crystal, case, theory, remark, result
O_ad on free-standing ML SnO, -, HSE06 hybrid DFT, "such sites, shapes and spins missed their lab check", net spin polarization N_↑ − N_↓ in the +2 charge state 0.0 μB; net spin polarization N_↑ − N_↓ in the +1 charge state 1 μB; net spin polarization N_↑ − N_↓ in the 0 charge state 0.0 μB; net spin polarization N_↑ − N_↓ in the -1 charge state 1 μB; net spin polarization N_↑ − N_↓ in the -2 charge state 0.0 μB
"dried amorphous SiO2, with strained, exposed Si and 1.4 free OH per nm²", "Al atom (bonded to O and 2 C, and to O of the surface) of intact adsorbed AlMe2(OiPr), coverage 0.69 per nm²", r2SCAN on r2SCAN+rVV10 geometries, "one small patch, and a learned potential made the glass; the surface is metastable, as it has a lower form; at best metastable, as a reacted form is lower", "net Bader charge of the aluminum atom in the ground state 2.35 e; net Bader charge of the core-ionized aluminum atom, core-hole charge included 2.53 e; number of electrons gained by the adsorbate on core-hole formation from Bader analysis, which overestimates the charge transfer 0.14"
a 2-atom Ag cluster on monolayer WSe2, unreacted with the surface, r2SCAN+rVV10, this method missed its lab check, energy of the heaped or upright form less the flat-lying form 0.04 eV
third transition state in the aqueous cleavage of the Si-N bond of Si(OH)3-N(SiH3)2 (a cluster model of silicon nitride) by water, "3 further explicit waters, in pure water, associative path; at this point: Si-N breaks", B3LYP-D4/C-PCM, -, Si–N(leaving group) distance 2.339 angstrom; magnitude of the unstable-mode frequency 165 1/cm
reaction Mo(PhEt)2* + O* → Mo(cyclo[C(CHCH3)CHCHCHCHCH])(PhEt)* + OH* on Mo(111), PhEt: ethylbenzene, r2SCAN+rVV10//rev-vdW-DF2, this method puts whole depositions too far uphill, reaction energy for separately adsorbed reactants and products -3.71 eV
(312) twin/matrix interface in β-Sn, -, RPBE, the same calculation in r2SCAN missed its lab check; may depend on the cell's size; sensitive to the k-points, γGB 0.117 J/m²
reaction Ru(C2H5)Cp(CO)2* → Ru(C2H4)Cp(CO)2* + H* on Ru(10-15), -, rev-vdW-DF2, this method missed its lab check, "activation barrier relative to the adsorbed reactant 1.20 eV; apparent activation barrier, referenced to the gas-phase reactant -2.29 eV"
an adlayer of CO on Al/Sc-terminated Al3Sc(111), 1.16 nm² cell, rev-vdW-DF2, not checked against measurements; the surface itself rearranges; at best metastable in rev-vdW-DF2; lies above a mixture of thinner and denser layers in rev-vdW-DF2, "average chemisorption or physisorption energy per adsorbate at 11.2 per nm², negative if bound -0.78 eV"